Simulation summary

CaPbTi2O6 (calcium lead titanium oxide) (Pmm2, no. 25) by SevenNet-l3i5 (machine-learned potential) -> mean atomic volume 13.6 Å^3/atom